Simulation summary

ZrPtGe (space group F-43m)
functional: PBEsol
static k value: 20.7